First-principles data

amorphous InGaZnO4 of low density (5.24 g/cm³), O atom (bonded to 2 In and 1 Ga; 2.52 Å from the defect) at an O vacancy (charge 0; the missing O was bonded to 1 In and 2 Zn; nearest metals In at 1.7 Å, Zn at 1.7 Å, Zn at 2.9 Å, Ga at 3.1 Å and Ga at 3.3 Å)
functional: r2SCAN
remark: not checked against measurements; a learned potential made the glass; with the core hole its sign may differ
ΔE_B(O 1s, initial state) with respect to the pristine-film O average: -0.17 eV
initial-state oxygen 1s core-electron binding energy minus that of the same atom without the defect: -0.04 eV